- ordered Ta0.25Nb0.75N in Pmm2, biaxially strained by +3% in the (001) plane: PBEsol lowest zone-center optical phonon frequency (negative if imaginary) 162.5 1/cm
- Cd2BiCl (cadmium bismuth chloride) in P-6m2: PBEsol lowest zone-center optical phonon frequency (negative if imaginary) -39.54 1/cm
- HfO2 in P42/nmc, at 2 GPa: PET-MAD-S 1.6 (machine-learned potential) lowest zone-center optical phonon frequency (negative if imaginary) 63.53 1/cm
- Fe4Pt in I4/mmm: PET-OMat-S (machine-learned potential) lowest zone-center optical phonon frequency (negative if imaginary) 107.4 1/cm
- GeMg2O8Sn2 in C2/m: rigid-ion Morse (force field) lowest zone-center optical phonon frequency (negative if imaginary) 81.29 1/cm
- ordered Ge0.75Si0.25 in P3m1, [0001] axis strained uniaxially by -1.5%: rSCAN lowest zone-center optical phonon frequency (negative if imaginary) 62.81 1/cm
- GeHf2P4Zn in I-4: PET-MAD-S 1.6 (machine-learned potential) lowest zone-center optical phonon frequency (negative if imaginary) 65.74 1/cm
- InS (indium sulfide), freestanding sheet, cell parameters taken from InSe: PBE lowest zone-center optical phonon frequency (negative if imaginary) 42.53 1/cm
- CuPt-ordered GaP0.5As0.5, [0001] axis strained uniaxially by +1.6%: PBE lowest zone-center optical phonon frequency (negative if imaginary) 70.97 1/cm
- NiSi (nickel silicide) in Pmmn, biaxially strained by -1.2% in the (100) plane: PBEsol lowest zone-center optical phonon frequency (negative if imaginary) 186.7 1/cm
- MoSSe in P-3m1, -1.5% biaxial strain in the (0001) plane: PBE+D3(BJ) lowest zone-center optical phonon frequency (negative if imaginary) 33.94 1/cm
- Zr3Mo3CN5 in P3m1: MACE-MPA-0 (machine-learned potential) lowest zone-center optical phonon frequency (negative if imaginary) -113.1 1/cm
- Y2BiO2 (yttrium bismuth oxide) in I4/mmm, biaxially strained by +1.5% in the (001) plane: PBEsol lowest zone-center optical phonon frequency (negative if imaginary) 57.97 1/cm
- YTaO4 in Cmmm: WC lowest zone-center optical phonon frequency (negative if imaginary) -112.5 1/cm
- ordered Na2Se0.25S0.75 in Pm-3m: PBE lowest zone-center optical phonon frequency (negative if imaginary) 96.64 1/cm
- L1₀-ordered AgAu: EAM (force field) lowest zone-center optical phonon frequency (negative if imaginary) 98.09 1/cm